Computed values

SrPbF4 (space group P4/mmm, tetragonal) by r2SCAN -> net magnetization 0.0 μ_B/atom